Calculated properties

r²SCAN predicts that ScTe (#194) has a mass per unit volume of 5.64 g/cm³, an energy above the lowest-energy combination of other phases of 19 meV atom⁻¹, a cohesive energy of the solid of 4.47 eV/atom and a DOS(EF) of 0.59 per eV per atom. Measurements on ScTe (hexagonal, P63/mmc) find a density of 5.65 g/cm³ (298 K).
r²SCAN predicts that Pd5Al6 (#164) has an average energy of a set of vacancies of 0.71 eV.
r²SCAN+D4 predicts that SbSiTe3 (R-3) has a Te vacancy formation energy E_vac at the surface of 1.61 eV.
r²SCAN gives La3YSc4O12 (#6) a magnetization M of 0.00 Bohr magnetons per atom.
a search for surface states (r²SCAN+rVV10) predicts that BiGaTe (#62) (remark: may differ on a face or cut of like energy) has a theoretical band gap of the surface at the semilocal level of 0.79 eV.
r²SCAN gives Ca3Ni2In3 (C2/m) a magnetization M of 0.00 Bohr magnetons per atom.
r²SCAN gives the (20-21) surface of SrPd6Ga4 (P-6m2) a γ_surf of 1.16 J/m^2.
G0W0@r²SCAN predicts that GeSe2 (#43) (against: water) has a quasi-particle gap from single-shot GW of 2.92 eV. Measurements on GeSe2 (amorphous, glass) find an optical gap of 2.24 eV (approximate).
r²SCAN predicts that Sc5Hf5Si6 (#38) has a mass per unit volume of 7.17 g/cm³, an energy above the lowest-energy combination of other phases of 31 meV atom⁻¹, a cohesive energy of the solid of 5.78 eV/atom and a DOS(EF) of 0.36 per eV per atom.
r²SCAN+rVV10 predicts that CdInAsS (#29) has an atomic volume of 26.6 Å³/atom.
r²SCAN gives Sr4Cu2O7 (#14) (remark: without LO-TO splitting) a top zone-centre optical mode of 688 cm⁻¹.
r²SCAN+rVV10 gives Cu2CdSiS4 (#7) a magnetization M of 0.00 Bohr magnetons per atom.
r²SCAN+rVV10 predicts that the (211) surface plane of AgAu7 (#225) has a γ_surf of 1.36 J/m^2.
r²SCAN+rVV10, against HSE06's band edges predicts that Ni on Sb's site in SbAsS3 (Pnma) has a donor depth below Ec of 1.21 eV, an acceptor CTL w.r.t. VBM of 0.69 eV and a deepest defect energy level (above the VBM or below the CBM, whichever is closer) of 0.86 eV.
r²SCAN+rVV10 predicts that the point defect C_i in HgCdTe2 (#115) has a binding energy for single-C insertion of -4.99 eV, a partial atomic volume of a single added C atom of -19.5 Å³ and a C-induced change in net cell magnetic moment (one atom added) of 0.00 μB.
r²SCAN predicts that Pd2AgAl (#123) has a shear modulus of elasticity of 52 GPa and a Young's modulus of elasticity of 139 GPa.